DFT results

* CuCd2AlSe4 (No. 121): DFT (r2SCAN) density 5.24 g/cm³, decomposition energy (negative if stable) 15 meV/atom, cohesive energy Ec 3.21 eV per atom
* La3RuPb (No. 63): DFT (r2SCAN) computed band gap 0.00 eV